compound; space group; case; functional; remark; effective activation energy at 300 °C of diffusion by the Cu vacancy, formation plus migration (along c) [eV]; effective activation energy at 300 °C of diffusion by the Al antisite-vacancy pair, formation plus migration (along c) [eV]; effective activation energy at 300 °C of diffusion by the Cu antisite-vacancy pair, formation plus migration (along c) [eV]; effective activation energy at 300 °C of diffusion by the divacancy, formation plus migration (along c) [eV]; effective activation energy at 300 °C of diffusion by the Cu interstitial, formation plus migration (along c) [eV]
Cu2Al3; P-3m1, #164; 0.2 at.% excess Cu; r²SCAN + dilute-defect thermodynamics; "this method missed its lab check on diffusion in compounds; a lower path may exist"; 2.46; 3.64; 1.40; 1.56; 2.21